DFT results

compound  case  theory  remark  reaction energy (final less initial state) [eV]
carbon dangling bond (C on a top-layer Si site, with three C neighbors) near the interface between SiO$_{2}$ and the polar faces of 4H-SiC (model 4)  0.9 Å into the 4H-SiC from interface 1, the Si face, (0001), of 4H-SiC against SiO2, total charge 0, reaction: C-H + HF → C-F + H2  RPBE  one path at one site in one model; an end point may not be fully relaxed; not checked against measurements  1.00
a Si dangling bond (backed by two Si and one O) near the interface of HfO2/SiO2 on Si(001)  0.6 Å into the Si from interface 1, the upper (001) face of Si against SiO2, total charge 0, reaction: Si-H + H2O → Si-OH + H2  HISS  one path at one site in one model; the molecule starts bonded to another atom; the products have a lower arrangement; not checked against measurements  1.92
a Si dangling bond (backed by two N and one O) near the interface of Si2N2O on Si(001)  3.4 Å into the amorphous Si2N2O from interface 2, total charge 0, reaction: Si-H → bare Si + H on a nearby anion  RPBE  one path at one site in one model; not checked against measurements  2.21
N DB with two Ga back bonds and one Al back bond near the Si$_{3}$N$_{4}$/Al$_{0.25}$Ga$_{0.75}$N interfaces on the polar faces  0.8 Å into the Al0.25Ga0.75N from interface 2, the N face, (000-1), of Al0.25Ga0.75N against Si3N4, total charge 0, reaction: N• + H2 → N-H + H  r2SCAN  one path at one site in one model; the released atom ends up bonded, not free; not checked against measurements  -0.56
V_N near the Si$_{3}$N$_{4}$/Si(001) interface  2.1 Å into the amorphous Si3N4 from interface 1, total charge +1, reaction: among the atoms of the N vacancy + H2, a step that breaks Si-Si and H-H and forms Si-H and Si-H  r2SCAN  one path at one site in one model; not checked against measurements  -1.12
near-interface regular Al–O bond, a-HfO$_{2}$ on a-Al$_{2}$O$_{3}$  0.3 Å into the amorphous Al2O3 from interface 2, total charge 0, reaction: among the atoms of Al-O + H2, a step that breaks H-H and forms Hf-H, Hf-H and O-H  HISS  one path at one site in one model; not checked against measurements  0.82
near-interface Si dangling bond with three Si back-bonds at Al$_{2}$O$_{3}$/Si(001)  0.9 Å into the Si from interface 1, the upper (001) face of Si against Al2O3, total charge +1, reaction: Si-H + H in a bond of the channel → bare Si + H2  r2SCAN  one path at one site in one model; an end point may not be fully relaxed; the path dips below its start; the path dips below its end; the same calculation in HSE06 missed its lab check  0.26
a regular Hf-O bond near the interface of amorphous HfO2 on amorphous In2O3  2.0 Å into the amorphous HfO2 from interface 1, total charge 0, reaction: Hf-O + H2 → Hf-H + H-O  HISS  one path at one site in one model; an end point may not be fully relaxed; the path dips below its end; the products have a lower arrangement; not checked against measurements  0.66
an O vacancy near the interface of amorphous HfO2 on amorphous InGa3Zn2O8  6.3 Å into the amorphous InGa3Zn2O8 from interface 1, total charge +2, reaction: H in the O vacancy + H on a nearby anion → the vacancy + H2  HISS  one path at one site in one model; the H2 is bound to the site; the end is hardly a minimum; not checked against measurements  1.33
V_O near the SiO$_{2}$/Si(001) interface  0.0 Å into the Si from interface 1, total charge 0, reaction: Si-Si + HF → Si-F + H-Si  RPBE  one path at one site in one model; an end point may not be fully relaxed; the path dips below its start; the path dips below its end; the reactants have a lower arrangement; not checked against measurements  0.09
O vacancy near the interface of monoclinic HfO$_{2}$(001) on amorphous SiO$_{2}$  2.2 Å into the amorphous SiO2 from interface 1, total charge 0, reaction: among the atoms of Si-Si + HF, a step that breaks Hf-F, O-Si, Si-F, Si-O and Si-H and forms Si-H and Si-F  r2SCAN+rVV10  one path at one site in one model; not checked against measurements  1.83
nitrogen vacancy (V_N) close to the interface of single-layer MoS$_{2}$ with h-BN  1.8 Å into the h-BN from interface 1, total charge +2, reaction: H in the N vacancy → the vacancy + H on a nearby anion  HSE06+D3(BJ)  one path at one site in one model; not checked against measurements  0.64